Computed values

DFT (PBE) run on tetragonal Ba2O6SnV in P4/mmm finished: computed band gap = 0.00 eV
HSE06@PBE run on orthorhombic Ge3O8Zr in C222, biaxially strained by +1% in the (001) plane finished: computed band gap = 3.82 eV
DFT (PBE) run on Sc2InAlO6 in R3 finished: computed band gap = 3.60 eV
DFT (PBEsol) run on GeSe, 2D form, uniaxial ΔL/L_0 = -2% along the in-plane direction orthogonal to a shortest lattice vector finished: computed band gap = 0.78 eV
hybrid DFT (HSE06) run on orthorhombic AlInPSb in Pmm2, biaxially strained by -0.75% in the (010) plane finished: computed band gap = 0.78 eV
PBE0 run on trigonal InN3ScY in P3m1, biaxially strained by +0.8% in the (10-10) plane finished: computed band gap = 2.90 eV
PBE+D3 run on Cu2AlGaS4 in I-4, -1% biaxial strain in the (001) plane finished: computed band gap = 1.17 eV
MS2 run on YBaPI2 in P-6m2, at 6 GPa finished: computed band gap = 0.58 eV
vdW-DF-C09 run on trigonal Mo2SSe2Te in P3m1 finished: computed band gap = 0.56 eV
DFT (r2SCAN) run on tetragonal LiOSTl in P4/nmm, in the LaLiOS lattice finished: computed band gap = 0.00 eV
HSE03 run on MgPbZnS3 in P3m1 finished: computed band gap = 1.17 eV
DFT (PBE) run on orthorhombic HfO8TaZr2 in Amm2 (remark: doubtful: a missing or small moment may come from starting with too little spin, or none) finished: computed band gap = 0.00 eV